Within transition-state theory on RPBE//r2SCAN+rVV10, the reaction GaMe3 → GaMe2* + Me* (dissociative adsorption) on clean α-quartz SiO2(0001) with its dangling bonds closed by Si-O-Si linkages (1.44 nm² surface cell) (remark: r2SCAN+rVV10 missed its lab check on barriers; may be largely strain) is found to have a log10 of the rate of crossing the barrier in s⁻¹ (from the gas at 1 Torr, per free site, 100 °C) of -54.5, a log10 of the rate of crossing the barrier in s⁻¹ (from the gas at 1 Torr, per free site, 200 °C) of -43.3, a log10 of the rate of crossing the barrier in s⁻¹ (from the gas at 1 Torr, per free site, 300 °C) of -36.0 and a log10 of the rate of crossing the barrier in s⁻¹ (from the gas at 1 Torr, per free site, 400 °C) of -30.8.
The band of the O-H stretch of hydrogen-bonded OH bonded to three Al (the higher in wavenumber of 2 such; one mode per cell) at the reacting site after the step O-H* + HfCl4 → O-HfCl3* + HCl on hydroxylated α-Al2O3(1-102), with 4.1 terminal OH and 4.1 bridging OH per nm² (1.2 nm² cell) was studied in GGA-PBEsol (remark: the product may have lower forms), where its mean length of the stretching bonds equals 1.067 Å.
The Ag_Ga defect in monoclinic Ga2O3 (charge 0, spin 1, on the Ga site with 6 O at a mean 2.00 Å, about Cs symmetry, nucleus: Ag with 6 O at 2.08 to 2.18 Å, part of the defect and with the most spin) was studied in HSE06 hybrid DFT, where its net spin on the atom (in its Voronoi cell) equals 0.854 electrons, its net s spin on the atom (in its PAW sphere) equals -0.010 electrons, its net p spin on the atom (in its PAW sphere) equals -0.010 electrons, its net d spin on the atom (in its PAW sphere) equals 0.896 electrons and its net f spin on the atom (in its PAW sphere) equals -0.001 electrons.
Within r2SCAN+rVV10, Mn_5 on hydroxylated m-HfO2(-111) (2.3 terminal and 2.3 bridging OH groups per nm²) (most stable of the structures adsorbed flat) is found to have a shortest Mn-Mn distance within the cluster of 2.49 Å, a shortest distance to a surface O atom of 2.04 Å, a net Bader charge on the cluster of 1.35 e, a net Hirshfeld spin moment on the cluster of 4.9 μB and an adhesion energy against the free cluster frozen in this shape (positive if bound) of 5.12 eV.
the aqueous cleavage of the Sn-O bond of Sn(OH)-OSnOH (a cluster model of SnO) by OH⁻ (3 further explicit waters, etchant at 1 mol/L, hydrolysis) was studied in LC-ωPBE-D3(BJ)/SMD//B3LYP-D4 (remark: this method missed its lab check; no saddle was found, so a constrained structure stands in for it; includes the metal's uptake of water; the metal may hold too few waters; forms with a further bridge, which can be much lower, were left out), where its Gibbs energy of the transition state relative to the separated reactants (Sn-O breaks, 25 °C) equals -68.6 kJ/mol.
Within r2SCAN ΔSCF, the (V_La–Zr_La) defect complex in hexagonal La2O3 (space group P-3m1) (charge -2, atom: O with 3 La at 2.29 to 2.33 Å, 2.5 Å from the defect) (remark: such values missed their lab check) is found to have a core-level O 1s binding-energy shift (relative to the same site in the perfect crystal) of -0.59 eV, a core-level O 1s binding-energy shift (relative to the mean over O's sites in the perfect crystal) of -0.46 eV, an initial-state part of the O 1s shift (relative to the same site in the perfect crystal) of -0.55 eV and a final-state (screening) part of the O 1s shift (relative to the same site in the perfect crystal) of -0.04 eV.
the reaction cyclo[CCHCHCHCH]* → CHCHCHCHC* on Si/Ti-terminated C54-TiSi2(131) (axes a < b < c) was studied in r2SCAN+rVV10//rev-vdW-DF2 (remark: the same calculation in rev-vdW-DF2 missed its lab check), where its activation barrier from the adsorbed reactant equals 1.78 eV.
N2O* dissociation to NO* + N* on O/Mo(110) with 10.7 O atoms/nm² (1.12 nm² surface supercell) was studied in RPBE//rev-vdW-DF2 (remark: the layer has a lower arrangement that the search missed; the barrier may be far too high, as the path may not begin at the reactant's lowest pose; the layer rearranges into a higher form than its reference, and a lower one may exist; the barrier may be far too high, as the top wasn't joined to the reactant; no saddle, as the path falls straight to the products), where its energy of the proposed path's top relative to the gas-phase reactant equals 0.01 eV.
thermal ALD of NiSi on Ni/Si-terminated NiSi(010) (axes b < a < c) from NiCp(NO), then Si2Cl6, then H2 (doses: 10 Pa for 2 s then 100 Pa for 10 s then 100 Pa for 10 s, with 5 s purges) was studied in a mean-field microkinetic model on RPBE//rev-vdW-DF2 (worse than guessing on published processes) (remark: this model missed its lab check; growth from the precursor alone may be false; the model has no sink for the precursor's carbon, so any that stays limits growth; saturation is unsure, as dense layers rebuild the surface; self-limited growth, off the film's composition), where its net Ni growth per cycle (400 °C) equals 0.23 atoms/nm² and its net Si growth per cycle (400 °C) equals 0.00 atoms/nm².
Within r2SCAN+rVV10, the etch step (*N)2(*NH)Si(OH) + H2O(g) + H2O(g) → (*N)2Si(OH)2···*NH2 + H2O(g) (H2O adding across the Si-N back bond (to *NH), with a second H2O as the proton's relay) on a-Si3N4 with 4.3 NH2/nm² and 4.3 NH/nm² (Si bound before reaction to one O (1.64 Å) and three N (1.71, 1.79 and 1.86 Å), 1.16 nm² in-plane cell) (remark: one patch of a glass that a learned potential made; one site of one small amorphous model; the surface is metastable, as it has a lower form) is found to have a highest occupied level of the slab (before the step, relative to vacuum) of -4.70 eV and a lowest unoccupied level of the slab (before the step, relative to vacuum) of -0.88 eV.
Within harmonic transition-state theory on r2SCAN+rVV10//rev-vdW-DF2, the reaction SiH3Cl* → SiH2Cl* + H* on Si-terminated tetragonal WSi2(112) precovered with 14.5 Si per nm² (1.24 nm² cell) (remark: the same calculation in rev-vdW-DF2 missed its lab check on clean surfaces' barriers; the surface itself rearranges; the layer rearranges into a lower form than its reference; the search may have missed a lower arrangement of the layer) is found to have a log10 of the reaction probability per collision from the gas (300 °C) of -1.4.
B bound to the Pt vacancy in Al2Pt (space group Fm-3m) (B coordinated by 8 Al, vacancy formation energy included, referenced to α-rhombohedral B and elemental Pt) was studied in RPBE on rescaled r2SCAN geometries (remark: not checked against measurements), where its solution energy (without zero-point energy) equals 2.62 eV.